IrRu3 (P63/mmc, No. 194) was studied in vdW-DF-C09, where its density of states within about 0.4 eV of the Fermi level equals 0.859 states/eV per atom.